r2SCAN+rVV10 run on Cu(111)-supported Nb6 cluster, most stable three-dimensional or standing geometry finished: closest Nb···Nb contact within the cluster = 2.39 Å, shortest distance to a surface Cu atom = 2.54 Å, Bader charge transfer from the cluster to the support (positive when the cluster loses electrons) = 1.95 e, net Hirshfeld spin moment of the cluster = 0.0 μ_B, metal–support adhesion energy of the whole cluster, with the free cluster held in its adsorbed shape (positive if bound) = 13.18 eV
r2SCAN+rVV10 run on a 4-atom Nb cluster on Ru(0001), lowest heaped or upright form finished: closest Nb···Nb contact within the cluster = 2.45 Å, shortest distance to a surface Ru atom = 2.50 Å, Bader charge transfer from the cluster to the support (positive when the cluster loses electrons) = 1.95 e, net Hirshfeld spin moment of the cluster = 0.0 μ_B, metal–support adhesion energy of the whole cluster, with the free cluster held in its adsorbed shape (positive if bound) = 14.58 eV